Computed values

GaGe4As (P3m1), temperature: 300 by r2SCAN+rVV10 -> lattice thermal conductivity along c at 300 K by the Boltzmann equation in r2SCAN 41.36 W/(m K), rise in the lattice thermal conductivity in r2SCAN with dispersion forces at 300 K with one isotope of each element 8.4 %
Fe4Ni3 (P-1), (221) surface by r²SCAN -> surface energy 2.3 J/m²
TlPb2InSe4 (C2/m) by r²SCAN -> shear modulus 17 GPa, Young's modulus 43 GPa
zinc tantalate (ZnTa<sub>2</sub>O<sub>6</sub>) (P4<sub>2</sub>/mnm) by r²SCAN -> electronic permittivity by r2SCAN 5.10